First-principles data

* B$_5$P$_3$As$_2$ (space group R3m): DFT (LDA) average volume per atom 12.1 Å³ per atom
* SbTaS$_2$Se$_2$ (space group P$\bar{6}$m2), under uniaxial strain of +1% in the [11$\bar{2}$0] direction: PBE+D3(BJ) average volume per atom 21.9 Å³ per atom